Calculated properties

compound & space group & system & method & C33 [GPa] & C44 [GPa] & Poisson's ratio from the Hill-averaged bulk and shear moduli \\
\hline
SnO (tin monoxide) & P4/nmm & lattice fixed to that of PbO & DFT (LDA) & 15.16 & 13.62 & 0.143 \\